Computed values

At the CCSD(T) at the basis limit level, the reaction of HF with the F2Si unit of an F-terminated Si2O2 ring shows a barrier of 0.508 eV and a reaction energy of -1.901 eV.